Computed values

* adsorbate-free RuAl(110), ordered monolayer of the phosphonic acid C11H25O3P (R-PO(OH)2 → RPO3H* + ½ H2, R = undecyl): BEEF-vdW on rev-vdW-DF2 geometries (remark: not checked against measurements; r2SCAN+rVV10's magnetism here may be an artefact; a small difference, which magnifies errors) reaction energy per added molecule (on going from 3.19 to 3.99 per nm², negative if favourable) -1.4 eV
* unmodified aluminum (111), ordered monolayer of the carboxylic acid C13H10O2 (R-COOH → RCOO* + ½ H2, R = biphenyl-4-yl): r²SCAN+rVV10 on rev-vdW-DF2 geometries (remark: not checked against measurements; a thicker slab binds a little more weakly; a small difference, which magnifies errors) reaction energy per added molecule (on going from 3.63 to 4.15 per nm², negative if favourable) -2.5 eV, reaction energy per added molecule (on going from 4.15 to 4.84 per nm², negative if favourable) -3.0 eV
* bare Rh(111), ordered monolayer of the amine C6H7N (R-NH2 → RNH2*, R = phenyl): BEEF-vdW on rev-vdW-DF2 geometries (remark: not checked against measurements; a small difference, which magnifies errors; at one density or more, not every molecule is bonded to the surface) reaction energy per added molecule (on going from 4.02 to 4.60 per nm², negative if favourable) -0.9 eV
* bare tetragonal SrTiO3(001), TiO2-ended, ordered monolayer of the sulfonic acid C12H26O3S (R-SO3H → RSO3* + H*, R = dodecyl, H* on a surface anion): BEEF-vdW on rev-vdW-DF2 geometries (remark: not checked against measurements; a small difference, which magnifies errors) reaction energy per added molecule (on going from 2.20 to 3.30 per nm², negative if favourable) -3.2 eV, reaction energy per added molecule (on going from 3.30 to 4.95 per nm², negative if favourable) -0.7 eV
* unmodified nickel (111), ordered monolayer of the carboxylic acid C9H18O2 (R-COOH → RCOO* + ½ H2, R = octyl): optB88-vdW on rev-vdW-DF2 geometries (remark: not checked against measurements; a small difference, which magnifies errors) reaction energy per added molecule (on going from 3.85 to 4.81 per nm², negative if favourable) -2.0 eV, reaction energy per added molecule (on going from 4.81 to 5.50 per nm², negative if favourable) -1.3 eV
* bare anatase TiO2(101) slab, ordered monolayer of the phosphonic acid C11H23O3P (R-PO(OH)2 → RPO3H* + H*, R = undec-10-enyl, H* on a surface anion): r²SCAN+rVV10 on rev-vdW-DF2 geometries (remark: not checked against measurements; a small difference, which magnifies errors; at one density or more, protons moved, so the layer isn't quite the equation's product) reaction energy per added molecule (on going from 3.45 to 5.17 per nm², negative if favourable) -2.3 eV
* α-quartz SiO2(0001) with a surface concentration of geminal silanols of 9.7 × 10¹⁴ cm⁻², ordered monolayer of the aminosilane C10H12F5NSi (O-H* + R-SiMe2(NMe2) → O-SiMe2R* + HNMe2, R = pentafluorophenyl): optB88-vdW on rev-vdW-DF2 geometries (remark: not checked against measurements; a small difference, which magnifies errors; at one density or more, includes a rearrangement of the surface) reaction energy per added molecule (on going from 2.44 to 3.25 per nm², negative if favourable) 0.7 eV
* diamond(111) fully terminated by H, one H per top-layer C atom, ordered monolayer of the alkyne C10H18 (C-H* + R-C≡CH → C-CH=CHR*, R = octyl): BEEF-vdW on rev-vdW-DF2 geometries (remark: not checked against measurements; a small difference, which magnifies errors) reaction energy per added molecule (on going from 3.65 to 4.56 per nm², negative if favourable) -1.4 eV, reaction energy per added molecule (on going from 4.56 to 5.21 per nm², negative if favourable) -0.9 eV
* clean wurtzite ZnO(10-10) slab, ordered monolayer of the amine C10H6F17N (R-NH2 → RNH2*, R = 1H,1H,2H,2H-perfluorodecyl): optB88-vdW on rev-vdW-DF2 geometries (remark: not checked against measurements; a small difference, which magnifies errors) reaction energy per added molecule (on going from 1.99 to 2.39 per nm², negative if favourable) -2.6 eV, reaction energy per added molecule (on going from 2.39 to 2.98 per nm², negative if favourable) -2.8 eV
* adsorbate-free MgO(100), ordered monolayer of the amine C10H6F17N (R-NH2 → RNH2*, R = 1H,1H,2H,2H-perfluorodecyl): BEEF-vdW on rev-vdW-DF2 geometries (remark: not checked against measurements; a small difference, which magnifies errors) reaction energy per added molecule (on going from 2.84 to 3.25 per nm², negative if favourable) -1.0 eV, reaction energy per added molecule (on going from 3.25 to 3.79 per nm², negative if favourable) -1.7 eV
* adsorbate-free GaN(10-10), ordered monolayer of the carboxylic acid C9H18O2 (R-COOH → RCOO* + H*, R = octyl, H* on a surface anion): BEEF-vdW on rev-vdW-DF2 geometries (remark: not checked against measurements; a small difference, which magnifies errors) reaction energy per added molecule (on going from 2.43 to 3.04 per nm², negative if favourable) -4.1 eV, reaction energy per added molecule (on going from 3.04 to 4.06 per nm², negative if favourable) -2.4 eV
* bare CoSi2(111), ending in a Si-Co-Si trilayer, ordered monolayer of the thiol C10H5F17S (R-SH → RS* + ½ H2, R = 1H,1H,2H,2H-perfluorodecyl): BEEF-vdW on rev-vdW-DF2 geometries (remark: not checked against measurements; a small difference, which magnifies errors) reaction energy per added molecule (on going from 2.34 to 2.73 per nm², negative if favourable) -2.2 eV, reaction energy per added molecule (on going from 2.73 to 3.28 per nm², negative if favourable) -1.2 eV
* adsorbate-free monoclinic ZrO2(-111) surface, ordered monolayer of the thiol C11H22S (R-SH → RS* + H*, R = undec-10-enyl, H* on a surface anion): BEEF-vdW on rev-vdW-DF2 geometries (remark: not checked against measurements; a small difference, which magnifies errors; at one density or more, protons moved, so the layer isn't quite the equation's product) reaction energy per added molecule (on going from 2.25 to 4.51 per nm², negative if favourable) -0.7 eV
* bare NiAl(110), ordered monolayer of the phosphonic acid C4H11O3P (R-PO(OH)2 → RPO3H* + ½ H2, R = butyl): optB88-vdW on rev-vdW-DF2 geometries (remark: not checked against measurements; a small difference, which magnifies errors) reaction energy per added molecule (on going from 3.46 to 4.33 per nm², negative if favourable) -3.3 eV
* unmodified titanium (0001), ordered monolayer of the amine C4H11N (R-NH2 → RNH2*, R = butyl): rev-vdW-DF2 (remark: not checked against measurements; r2SCAN+rVV10's magnetism here may be an artefact; a small difference, which magnifies errors; at one density or more, without spin, though the layer may be magnetic) reaction energy per added molecule (on going from 3.85 to 4.49 per nm², negative if favourable) -1.1 eV, reaction energy per added molecule (on going from 4.49 to 5.39 per nm², negative if favourable) -0.7 eV
* Si(111) surface whose outermost atoms are each bonded to one terminal H, ordered monolayer of the alkene C13H27N (Si-H* + R-CH=CH2 → Si-CH2CH2R*, R = 11-aminoundecyl): rev-vdW-DF2 (remark: not checked against measurements; a small difference, which magnifies errors) reaction energy per added molecule (on going from 3.13 to 3.91 per nm², negative if favourable) -2.9 eV, reaction energy per added molecule (on going from 3.91 to 5.21 per nm², negative if favourable) 0.0 eV
* bare Re(0001), ordered monolayer of the amine C6H7N (R-NH2 → RNH2*, R = phenyl): BEEF-vdW on rev-vdW-DF2 geometries (remark: not checked against measurements; a small difference, which magnifies errors; at one density or more, not every molecule is bonded to the surface) reaction energy per added molecule (on going from 4.36 to 5.08 per nm², negative if favourable) 1.1 eV
* unmodified platinum (111), ordered monolayer of the phosphonic acid C2H7O3P (R-PO(OH)2 → RPO3H* + ½ H2, R = ethyl): BEEF-vdW on rev-vdW-DF2 geometries (remark: not checked against measurements; a small difference, which magnifies errors) reaction energy per added molecule (on going from 3.75 to 4.28 per nm², negative if favourable) 0.3 eV
* hexagonal La2O3, clean (0001) surface, ordered monolayer of the alcohol C4H10O (R-OH → RO* + H*, R = butyl, H* on a surface anion): optB88-vdW on rev-vdW-DF2 geometries (remark: not checked against measurements; a small difference, which magnifies errors; at one density or more, includes a rearrangement of the surface) reaction energy per added molecule (on going from 2.99 to 3.74 per nm², negative if favourable) -1.8 eV, reaction energy per added molecule (on going from 3.74 to 4.99 per nm², negative if favourable) -1.5 eV